At the vdW-DF2 level, ZrTa2PdZn2 (space group I4mm) (remark: doubtful: the cell and its end members may not have kept one structure) shows a ΔE_mix vs. P4/mmm Zr3PdZn2 and P4/mmm Ta3PdZn2 of 19.72 meV atom⁻¹.